Calculated properties

Calculations on Rh2O3(II)-type indium oxide ((010) plane strained biaxially by +3%, remaining dimensions unchanged) with PET-OMat-S (machine-learned potential) yield a softest optical mode frequency at q = 0 (negative if unstable) of 88.67 cm-1.
With r²SCAN, we obtain for ordered Cd0.5Hg0.5PbS1.5Se0.5 (Pm, #6) (remark: without LO-TO splitting) an ω_max(Γ) of 297 cm-1.
With PET-MAD-S 1.6 (machine-learned potential), we obtain for Mo4AlGeC2 (P-6m2, #187) a C44 of 122.0 GPa, a Poisson's ratio (Hill) of 0.255, a longitudinal sound velocity vl (polycrystalline) of 6.211 km/s, a transverse sound velocity vt of the polycrystalline aggregate of 3.562 km/s and a Debye temperature (elastic) of 496.3 K.
Calculations on BaScAs (P4/nmm, #129) with HSE yield a calculated Eg of 0.00 eV.